Simulation summary

* monoclinic HfO2(001) sandwiched between Ti3AlC(001) electrodes, C atom (bonded to 6 Ti at 2.01 to 2.16 Å; 4.1 Å from the defect's centre; 2.0 Å into the electrode from the electrode's outer plane) at F on C's site (2.1 Å into the electrode from the electrode's outer plane) in a stack: LAK ΔSCF on r²SCAN geometries (remark: atoms' shifts narrowly missed their lab check; one small model of the interface; includes a wider rearrangement of the stack; the stack's own moments are left out) C 1s core-level shift (CLS) referenced to the same atom in the defect-free cell 0.08 eV
* Ta(CH3)3Cl2(a) → Ta(CH2)(CH3)2Cl2(a) + H(a) on Si-terminated TaSi2(10-12) predosed to a coverage of 17.7 Ta atoms/nm², surface cell area 1.53 nm²: RPBE//rev-vdW-DF2 (remark: the layer has a lower arrangement that the search missed) apparent activation energy relative to the gas-phase reactant -3.05 eV, coverage-induced shift of the transition-state energy from its clean-surface value, both relative to the gas phase -4.48 eV
* wurtzite GaN, (P_N + N_i) complex, charge 0, spin 1/2, about Cs symmetry, nucleus: N with 1 P at 1.61 Å and 3 Ga at 1.89 to 2.18 Å, part of the defect, 1.61 Å from the atom with the most spin: PBEsol on HSE06 geometries a_iso(¹⁴N) 4.07 MHz, axial part b of the ¹⁴N hyperfine interaction (A∥ = a_iso + 2b) 8.19 MHz, ¹⁴N quadrupole coupling constant e²qQ/h -2.50 MHz, site spin magnetisation (Voronoi-cell integration) 0.137 electrons
* gas-phase reaction Al(CH3)Cl2 → AlCl + CH3Cl: transition-state theory on ωB97M-V//PBE0-D3(BJ) with Lindemann falloff (remark: this method missed its lab check on main-group rates; the program warned about an electronic state) log10 k(T, p) in s⁻¹ for T = 300 °C, p = 100 Pa, bath gas N2 -26.1
* reaction MoHCp(CO)3* → MoHCp(CO)2* + CO* on Mo(110) precovered with 9.1 NH per nm², surface cell area 1.75 nm²: optB88-vdW//rev-vdW-DF2 (remark: the same calculation in rev-vdW-DF2 missed its lab check on clean surfaces' barriers; an adsorbed state may be short-lived; it may split as it lands; the layer has a lower arrangement that the search missed) E_a from the adsorbed reactant 0.24 eV
* Si substituting for Al at the coincidence interface of Al-terminated θ-CuAl2(001) with Ti(0001), 1 solute per 1.08 nm², 3:15 surface unit cell match, twist angle 15°, Ti strain 0.1% and -3.6%: RPBE (remark: the same calculation in r2SCAN missed its lab check; an idealized interface, with no sites tried inside the Ti; the partner has distorted; may depend strongly on the coverage; the interface was relaxed in a higher electronic state; the fracture surfaces are metastable; the conductor would break within itself first) ΔW_sep per solute atom (Rice-Wang), solute on the CuAl2 fracture surface, negative for embrittlement 0.48 eV
* amorphous HfO2 surface with OH at an areal density of 6.7 nm⁻², C atom (bonded to 2 H, N and C; one of 2 alike) of intact adsorbed SiH3(NEt2), at a coverage of 0.84/nm²: r²SCAN ΔSCF on r²SCAN+rVV10 geometries (remark: its lab check passed, but had no case like this; one small patch, and a learned potential made the glass) C 1s binding energy (referenced to the vacuum level of the adsorbate-free surface, calibrated to one measured line) 290.40 eV
* *CH3CH2I → *CH2CH2I + *H on CH2CHCH2*-precovered Ru(0001), 2.9 CH2CHCH2* nm⁻², surface cell area 1.02 nm²: RPBE//rev-vdW-DF2 (remark: the reactant is unbound in this method, so this means little) E_a from the adsorbed reactant 1.43 eV
* amorphous As2Se3, reaction As-As + HCl → As-Cl + H-As of one molecule with one As-As bond, at one 2.53 Å bond picked for a low product, with the attacked As bonded to 2 Se and 1 As, and the leaving As to 1 Se and 2 As at angles of 85° and 95° to the bond: r²SCAN+rVV10 (remark: barely checked against measurements; a learned potential made the glass; probably about 0.2 eV too low, to judge by coupled cluster on molecules) relative TS energy ΔE_TS (w.r.t. the gas-phase reactant and guest-free glass) 1.41 eV, E_a (from the molecule's lowest state next to the bond) 1.38 eV
* amorphous oxide of Ga and Zn in the atomic ratio 5:1, Ga atom (bonded to 4 O; 3.74 Å from the defect) at an O vacancy (charge +2; the missing O was bonded to 3 Ga; nearest metals Ga at 1.6 Å, Ga at 2.2 Å, Ga at 2.6 Å, Ga at 3.3 Å and Ga at 3.4 Å): HSE06 on r²SCAN geometries (remark: such values missed their lab check; a learned potential made the glass; includes a lasting rearrangement of the glass) NQCC C_Q for Ga-71 -23.7 MHz
* sphalerite-type CdTe, As_Cd: HSE06 shortest As–Te bond length, q = +1 2.73 Å, magnitude of the As displacement from its lattice site for defect charge +1 0.09 Å, shortest As–Te bond length, q = 0 2.74 Å, magnitude of the As displacement from its lattice site for defect charge 0 0.79 Å, shortest As–Cd bond length, q = -1 2.67 Å, magnitude of the As displacement from its lattice site for defect charge -1 1.04 Å
* cubic AlNi3 [#221], bromine trapped by the nickel vacancy, bromine with 8 Ni and 4 Al in its coordination shell: PBEsol on rescaled r²SCAN geometries (remark: not checked against measurements; run without spin, though r2SCAN would give the crystal moments; the small cell strains the interstitial, raising its energy) binding energy E_b between the vacancy and the Br interstitial (zero-point vibrations omitted, positive if binding is favourable) 4.53 eV, trapping energy of interstitial bromine at the vacancy (positive if trapping is favourable, including r2SCAN zero-point energy) 4.56 eV
* Si-Si back-bond oxidation of edge SiF2-Si on an H-saturated Si10 cluster mimicking a (100) silicon face, by peroxyacetic acid and HF in water, stepwise oxidation by 1 molar preassociated etchant with 3 added explicit waters: LC-ωPBE-D3(BJ)/SMD//B3LYP-D4 (remark: this method missed its lab check; the change with temperature is unreliable) log10 of the pseudo-first-order Eyring rate constant per bond in s⁻¹ at 80 °C and 1 mol/L preassociated etchant 0.4
* adatom of vanadium on free-standing monolayer 2H-WS2: rev-vdW-DF2 (remark: such values missed their lab check) E(-/0) - E_VBM 2.23 eV, E_CBM - E(-/0) -0.37 eV, charge-state transition energy E(0/-1) on the absolute vacuum scale -3.70 eV
* the reaction HCOOH* → HCO* + OH* on Rh(111) precovered with 1.3 hfac per nm², 1.57 nm² cell, hfac: hexafluoroacetylacetonate: harmonic transition-state theory on RPBE//rev-vdW-DF2 (remark: the barrier may be too high, as the path starts above the reactants' lowest state) base-10 logarithm of the forward reaction rate constant in s⁻¹ at 200 °C 4.1, base-10 logarithm of the forward reaction rate constant in s⁻¹ at 300 °C 5.6, base-10 logarithm of the forward reaction rate constant in s⁻¹ at 400 °C 6.6, base-10 logarithm of the per-site reverse rate constant in s⁻¹ at 300 °C and unit coverages 7.9
* the reaction Ir(C2H4)2(acac)* → Ir(CH3C(O)CC(CH3)O)(C2H4)2* + H* on Ir(111) precovered with 5.6 NH per nm², 1.61 nm² cell, acac: acetylacetonate: rev-vdW-DF2 (remark: the layer has a lower arrangement that the search missed; the layer rearranges into a higher form than its reference, and a lower one may exist; the search may have missed a lower arrangement of the layer) d(C–H) at the transition state for the bond being cleaved 1.51 Å, abs(ν_imag) at the TS, rigid slab 751 cm^-1, net Bader charge of the adsorbate at the transition state -0.56 e, ZPVE correction to the forward barrier height -0.23 eV
* triclinic ordered GeSe0.75S0.25 [#2], Re_Ge, ordered alloy, Wyckoff 2i, site coordination 1 S + 2 Se, d_avg = 2.53 Å: G0W0@r²SCAN + r²SCAN+rVV10 relaxation energies (remark: spin-orbit coupling matters here, and is left out; less sure for a partly filled d or f shell; not converged with the cell's size; not checked against measurements) E(-/0) - E_VBM 0.61 eV
* NbF5 + CH3C(O)OH → Nb(CH3C(O)O)F4 + HF (protonolysis, gas phase): r²SCAN-D4//ωB97X-D3(BJ) (remark: the same calculation in ωB97M-V missed its lab check on transition metals' reaction enthalpies) ΔH of reaction at 298 K -2.1 kJ/mol
* 4H-CSi [#186], (B_Si + C_Si) complex, 4H polytype, charge 0, spin 1/2, on the quasi-cubic site of Si and the quasi-cubic site of Si, about C1 symmetry, nucleus: C with 4 C at 1.57 to 1.67 Å, part of the defect, 1.57 Å from the atom with the most spin: r²SCAN on HSE06 geometries (remark: in a test radical the isotropic part was over 25% off the all-electron value) isotropic ¹³C hyperfine coupling constant -21.3 MHz, ¹³C anisotropic hyperfine parameter b (A∥ = a + 2b) 0.66 MHz
* α-SnO [P4/nmm], F on O's site next to Na on Sn's site, charge 0: r2SCAN Bader charge of one Sn atom 4.0 Å from the defect center 1.31 e, 3-atom average of the Sn net atomic charge (Bader) at 4.7 Å from the defect center 1.31 e, Bader charge of one O atom 5.1 Å from the defect center -1.32 e
* tetragonal Al3Ru2 [#139], vacancy-mediated tungsten diffusion, substitutional on the Ru site, paired with a Ru vacancy, chemical potentials limited by the elemental phases or spontaneous vacancy formation, competing compounds neglected: PBEsol on r²SCAN geometries (remark: the same calculation in r2SCAN missed its lab check; an upper bound; diffusion in real samples may be far faster) activation energy of diffusion with equilibrium vacancies, Ru-rich 5.48 eV, activation energy of diffusion with equilibrium vacancies, Al-rich 3.81 eV
* conversion of CH3C(O)OOH and SiF2(OH)(CH3) to CH3COOH and SiF2(OH)(OCH3) in an aqueous medium, undissociated species, c = 1 mol/L, pure H2O as implicit solvent only: PBE0-D3(BJ)/SMD//B3LYP-D4 (remark: checked against only a few measurements) reaction free energy at 25 °C -309.8 kJ/mol
* α-Ga2O3 (R-3c) doped with Hf on 3.12% of the Ga sites (1.3×10²¹ cm⁻³), periodically repeated neutral dopants, lattice constants fixed at the undoped r2SCAN values, no SOC: r2SCAN (remark: not checked against measurements) E_V(doped) − E_V(undoped) with the host cores aligned -0.062 eV, Bloch character retained by the valence band edge 96 %, Hf character at the top of the valence band 0.1 %, host-core-aligned shift of the conduction band minimum (CBM) with doping 0.047 eV, conduction-band-edge spectral weight after doping 98 %, Hf contribution to the conduction band minimum 0.6 %
* non-crystalline GeSe, reaction Ge-Se + CH3OH → Ge-OCH3 + H-Se of one molecule with one Ge-Se bond, one site picked for a low TS, d(Ge–Se) = 2.36 Å, CN(attacked Ge) = 4 Se, CN(leaving Se) = 2 Ge, θ(Ge–Se–Ge) = 97°, pre-reactive complex: r²SCAN+rVV10 (remark: a learned potential made the glass) r(Ge_attacked–Se_leaving) 2.35 Å, interatomic distance from the attacked Ge center to the O of the reacting molecule 3.68 Å, distance between the O of the molecule and the transferred H 0.98 Å, distance between the leaving Se and the transferred H 3.99 Å
* initially clean α-MoO3(010) after 1:2 replacement of oxygen by chlorine (3.1 O nm⁻² replaced), 1.29 nm² surface cell: rev-vdW-DF2//r²SCAN+rVV10 (remark: a rebuilt layer, which a real surface needn't reach; the slab may be too thin) E_vac(modified) − E_vac(unmodified), each relative to the potential deep in the slab -0.73 eV
* β-Si3N4(0001) with 6.0 NH2 and 6.0 NH per nm², reaction N-GaMe2* + N2H4 → N-GaMe(NHNH2)* + CH4 (co-reactant's ligand exchange; following N-H* + GaMe3 → N-GaMe2* + CH4; the grafted Ga is bonded to one N and one NH2 of the surface), 1.50 nm² cell: RPBE//r²SCAN+rVV10 (remark: not checked against measurements) reactant E_ad (negative for exothermic adsorption) -0.08 eV, net energy change from isolated reactants to isolated products -0.63 eV, ΔE_rxn (separated reactants → separated products, best site found) -0.88 eV, net energy change for adsorption plus surface reaction, starting from separated reactants and excluding product desorption -0.51 eV, desorption energy E_des of the gaseous product -0.12 eV
* H-passivated Si(001)-(2×1) with −1.5% biaxial in-plane strain, reaction H* + H* → H2(g) (recombinative desorption; both atoms leave one Si atom) with both atoms from the first of two neighbouring top atoms that aren't dimerised (SiH-H and SiH-H), 2.29 nm² surface cell: RPBE//r²SCAN+rVV10 (remark: r2SCAN+rVV10 missed its lab check on barriers; a higher saddle may lie on the way; includes a rearrangement after desorption) effective energy barrier including the desorption step (largest climb from any state to any later state) 1.79 eV
* reaction AlH(CH3)2* → Al(CH3)2* + H* on Al-terminated θ-CuAl2(001) precovered with 2.2 hfac per nm², 1.83 nm² cell, hfac: hexafluoroacetylacetonate: r²SCAN+rVV10//rev-vdW-DF2 (remark: the same calculation in rev-vdW-DF2 missed its lab check on clean surfaces' barriers; the layer rearranges into a lower form than its reference; the layer has a lower arrangement that the search missed; counts from the reactant's rearranged layer; the search may have missed a lower arrangement of the layer) E_a from the adsorbed reactant 0.62 eV, reverse activation barrier from the separately adsorbed products 0.53 eV
* amorphous In-Ga-Zn oxide (In:Ga:Zn = 3:1:2), O atom (bonded to 2 In and 1 Zn; 2.70 Å from the defect) at an O vacancy (charge +2; the missing O was bonded to 1 In, 1 Ga and 1 Zn; nearest metals Zn at 1.8 Å, Ga at 2.0 Å, In at 2.6 Å, In at 3.3 Å and In at 3.4 Å): LAK on r²SCAN geometries (remark: such values missed their lab check; a learned potential made the glass; the structure isn't a minimum in HSE06) nuclear quadrupole coupling constant C_Q of ¹⁷O 4.85 MHz
* amorphous InGaZnO4 (a-InGaZnO4), Zn atom (bonded to 4 O; 3.87 Å from the defect) at an O vacancy with one H 2.3 Å away (charge -1; as H on metal; the missing O was bonded to 1 In and 2 Ga; the metals nearest to the vacant site are Ga at 1.5 Å, Zn at 1.6 Å, Zn at 2.3 Å, Ga at 2.5 Å and Ga at 3.0 Å): HSE06 on r²SCAN geometries (remark: such values missed their lab check; a learned potential made the glass; metals trap two of the electrons, and in HSE06 such forms are almost never as stable as charge +1; the sign means little, as η is near 1) ⁶⁷Zn quadrupole coupling C_Q (eQV_zz/h) 20.1 MHz
* P vacancy near the interface between Al2O3 and In-terminated InP(001), interface 1 (Al2O3 on the upper cation-terminated (001) face of InP), 2.0 Å into InP, bonded to 4 In: HSE06 (remark: one site in one model; a charge may be bound only by the small cell; this method missed its lab check) 115In isotropic hyperfine interaction at the main spin-bearing atom, charge state 0 3259.5 MHz
* cubic NTa [#225], unsupported (100) film with a thickness of 3.08 nm, made, 14 atomic layers thick, [011] transport direction, T = 300 K: PBEsol + non-self-consistent spin-orbit coupling on rescaled r²SCAN geometries (remark: not checked against measurements; partly reconstructed from the ideal cut) ballistic Landauer conductance per unit width at μ − E_F = -0.2 eV 53.9 G₀/nm, ballistic Landauer conductance per unit width at μ − E_F = -0.1 eV 55.3 G₀/nm, ballistic Landauer conductance per unit width at μ − E_F = +0.1 eV 54.1 G₀/nm, ballistic Landauer conductance per unit width at μ − E_F = +0.2 eV 53.3 G₀/nm